Calculated properties

monoclinic InBaGe$_2$S$_6$ (C2/c) / r²SCAN+rVV10 / DOS at E$_F$ 0.14 per eV per atom
Pd4Al3Ge (R3) / r2SCAN meta-GGA / DOS at E$_F$ 0.20 per eV per atom